First-principles data

Calculations on a Zn atom (bonded to 4 O; 3.24 Å from the defect) at an O vacancy holding one H (charge +1; as H on metal; the missing O was bonded to 2 In and 2 Zn; nearest metals Zn at 2.0 Å, Zn at 2.0 Å, In at 2.1 Å, Zn at 3.2 Å and Ga at 3.3 Å) in amorphous InGaZnO4 (cooled at 270 K/ps) with LAK on r2SCAN geometries (remark: such values missed their lab check; a learned potential made the glass; includes a lasting rearrangement of the glass) yield a quadrupole coupling C_Q of ⁶⁷Zn of 13.4 MHz.